According to DFT (LDA), MoAuSe4 in P2/m has a computed band gap of 0.00 eV.

At the GW (G0W0 from HSE06) level, stannite Cu2CdSnS4 shows a computed band gap of 0.83 eV. When it is measured, the band gap is 1.38 eV (tetragonal).

According to PBE0-1/3, ordered Cd0.75Zn0.25Te in Amm2 (-1.5% uniaxial strain along [100]) has a computed band gap of 2.71 eV.

At the HISS level, AlNbO4 in F-43m (on the lattice of AlVO4) shows a computed band gap of 7.45 eV.

At the hybrid DFT (HSE06) level, BeCd2ZnTe4 in R3m (+1% biaxial strain in the (0001) plane) shows a computed band gap of 1.89 eV.

According to evGW0@r2SCAN, Sc5C3N in P63mc has a computed band gap of 0.63 eV.

According to hybrid DFT (HSE06), Zr2PdAu in P4/mmm has a computed band gap of 0.00 eV.

According to N12-SX, SnCdS2 in P3m1 has a computed band gap of 1.72 eV.